DFT results

At the r2SCAN level, AuCr2HS4 in P-6m2 shows a dNN(H–S) of 1.63 Å, a dNN(Au–S) of 2.30 Å and a dNN(Cr–S) of 2.40 Å. According to r2SCAN, Ga3Cm(BO3)4 in R32 has a dNN(B–O) of 1.37 Å, a dNN(Ga–O) of 1.93 Å and a closest curium–oxygen separation of 2.38 Å. At the r2SCAN level, Ba2Pd6AlSn in C2/m shows a dNN(Pd–Al) of 2.51 Å, a dNN(Pd–Sn) of 2.65 Å and a dNN(Ba–Pd) of 3.27 Å. At the r2SCAN level, Tm4O4(BO3)Cl in P21/c shows a dNN(B–O) of 1.36 Å, a dNN(Tm–O) of 2.16 Å and a dNN(Tm–Cl) of 2.81 Å. At the r2SCAN+rVV10 level, Tl5Se2Br in I4/mcm shows a dNN(Tl–Se) of 3.04 Å and a dNN(Tl–Br) of 3.23 Å. At the r2SCAN level, LaYNi2 in Amm2 shows a nearest-neighbour Ni–Ni distance of 2.64 Å, a dNN(Y–Ni) of 2.83 Å and a dNN(La–Ni) of 2.90 Å. At the r2SCAN level, RbBrF2 in R-3m shows a dNN(Br–F) of 1.98 Å and a dNN(Rb–F) of 2.83 Å. At the r2SCAN level, CuGa in C2/m shows a dNN(Cu–Ga) of 2.46 Å. According to r2SCAN, Rb2NaRhH6 in P-3m1 has a dNN(Rh–H) of 1.67 Å, a dNN(Na–H) of 2.30 Å and a dNN(Rb–H) of 2.88 Å. According to r2SCAN, BaY2S3 in P-3m1 has a dNN(Y–S) of 2.78 Å and a dNN(Ba–S) of 3.13 Å. At the r2SCAN level, CsRb2PdF6 in P21/c shows a dNN(Pd–F) of 1.96 Å, a dNN(Rb–F) of 2.77 Å and a dNN(Cs–F) of 2.86 Å. According to r2SCAN, Mg7Zn2In2 in C2/m has a dNN(Mg–Zn) of 2.70 Å and a dNN(Zn–In) of 3.01 Å. At the r2SCAN level, Nd6N3S4Br in Pnma shows a dNN(Nd–N) of 2.20 Å, a dNN(Nd–S) of 2.79 Å and a dNN(Nd–Br) of 3.12 Å. At the r2SCAN level, SrIr2SnSb in P4/nmm shows a dNN(Ir–Sb) of 2.60 Å, a dNN(Ir–Sn) of 2.68 Å and a dNN(Sr–Ir) of 3.40 Å. At the r2SCAN+rVV10 level, RbSrIrCl6 in P312 shows a dNN(Ir–Cl) of 2.36 Å, a dNN(Sr–Cl) of 2.87 Å and a dNN(Rb–Cl) of 3.23 Å. According to r2SCAN+rVV10, C13H13ClN4O7 in P-1 has a dNN(H–N) of 1.02 Å, a dNN(C–H) of 1.08 Å, a dNN(C–O) of 1.23 Å, a dNN(O–N) of 1.23 Å, a dNN(C–N) of 1.34 Å and a nearest-neighbour C–C distance of 1.38 Å.